Calculated properties

| Compound | Case | Method | on-site IFC of Sr (softest axis) [eV/Å²] | Sr self-force constant in the principal direction of intermediate stiffness [eV/Å²] | on-site force constant of Sr along the stiffest direction [eV/Å²] |
|---|---|---|---|---|---|
| cubic diamond (carbon) | strontium substitutional, net charge: +1, number of unpaired electrons: 3 | DFT (r2SCAN) | 24.7 | 34.3 | 34.3 |